Within PBEsol+SOC, In3Gd2Yb (No. 164) (remark: doubtful: the cell and its end members may not have kept one structure) is found to have an alloy formation enthalpy from the Pm-3m parent compounds YbIn and GdIn of 3.876 meV per atom.

In3GdYb2 (No. 164) was studied in AM05+U (remark: doubtful: it includes the strain energy of another functional's geometry), where its alloy formation enthalpy from the Pm-3m parent compounds YbIn and GdIn equals 3.317 meV per atom.